Calculations on a neutral Sn-on-In antisite in InNiSn [F-43m] (24-atom cell, from the pure elements) with LDA yield a ΔEf of -0.01 eV.

Calculations on S(Ru)[0] in RuCu3S4 (ruthenium copper sulfide) [I-42m] (relative to the pure elements, supercell of 32 atoms) with r²SCAN yield a ΔEf of 2.45 eV.

Calculations on In(Ga)[0] (next to 2 P and 2 Sb) in InGa2P2Sb [Cm] (relative to the pure elements, supercell of 36 atoms) with HSE06 (remark: doubtful: it includes the strain energy of another functional's geometry) yield a ΔEf of 0.46 eV.

Calculations on a neutral C vacancy (site 2 of 5) in Zr3TiMoC5 [Cm] (30-atom cell, from the pure elements) with r2SCAN+D3(BJ)-ATM yield a ΔEf of 1.17 eV.

With r²SCAN, we obtain for a neutral Se-on-Te antisite in Rb3NbSeTe3 [R3m] (32-atom cell, from the pure elements) a ΔEf of -0.62 eV.

With r²SCAN, we obtain for V(Si)[0] (next to 4 Si, 4 Ta and 4 Ti) in TaTi2Si3 (tantalum titanium silicide) [P2/m] (relative to the pure elements, supercell of 36 atoms) a ΔEf of 1.78 eV.

With MS1, we obtain for V(Tc)[0] in Cs2TcCl4I2 [I4/mmm] (relative to the pure elements, supercell of 36 atoms) (remark: doubtful: it includes the strain energy of another functional's geometry) a ΔEf of 2.97 eV.

Calculations on Sc(In)[0] in intermetallic ScZr9In2 [P4/mmm] (relative to the pure elements, supercell of 24 atoms) with MACE-MPA-0 (machine-learned potential) yield a ΔEf of 1.24 eV.

With BEEF-vdW, we obtain for Zr(In)[0] (next to 6 In, 4 Ti and 2 Zr) in intermetallic ZrTi2In5 [I4/mmm] (relative to the pure elements, supercell of 32 atoms) (remark: doubtful: it includes the strain energy of another functional's geometry) a ΔEf of 0.30 eV.

With PET-OMAD-S+D3(BJ) (machine-learned potential), we obtain for V(Cd)[0] (site 2 of 2) in ordered Cd0.8Hg0.2Te [I-4m2] (relative to the pure elements, supercell of 30 atoms) a ΔEf of 1.96 eV.

With HSE06, we obtain for a neutral Si vacancy in Nb2PtSi2 [P4/mbm] (30-atom cell, from the pure elements) (remark: doubtful: it includes the strain energy of another functional's geometry) a ΔEf of 1.97 eV.

With GGA-PBEsol, we obtain for In(K)[0] in K2NaInAs2 (potassium sodium indium arsenide) [C2/c] (relative to the pure elements, supercell of 24 atoms) a ΔEf of 1.32 eV.